Simulation summary

When the fourth transition state in the aqueous cleavage of the Y-O bond of YCl2(H2O)-OY(OH)2(H2O) (a cluster model of Y2O3) by H3PO4 (3 further explicit waters, etchant at 1 mol/L, a path on which the metal first binds the new group; at this point: Y-O breaks) is calculated with B3LYP-D4/C-PCM, the Y-O distance (bond to the leaving group) is 3.060 Å and the magnitude of the imaginary frequency is 113 cm-1.